Calculated properties

compound & space group & method & 4p orbital population per Rb atom (occupied states) & normalized first moment of the occupied Rb 4p projected density of states about the VBM [eV] & 5s orbital population per Sn atom (occupied states) & normalized first moment of the occupied Sn 5s projected density of states about the VBM [eV] & 5p orbital population per Sn atom (occupied states) & 4p orbital population per Se atom (occupied states) \\
\hline
SnRb$_2$SeS$_2$ & C2/m & r2SCAN+rVV10 & 6.0 & -10.03 & 1.2 & -7.81 & 2.0 & 4.9 \\